Computed values

At the PBEsol ΔSCF on r2SCAN+rVV10 geometries level, a surface Mo atom (bonded to 10 Mo, and to 2 C of the adsorbate; 0.1 Å above the adsorbate-free surface's top heavy atom; one of 2 alike) beside intact adsorbed SiPh(OMe)3 on clean Mo(110) surface (at a coverage of 0.65/nm²) (remark: its lab check passed, but had no case like this) shows a Mo 3d5/2 BE (vs. E_F, one-point calibration to experiment) of 227.74 eV and a binding energy offset of the molybdenum 3d5/2 photoemission peak from the substrate's own peak of -0.16 eV.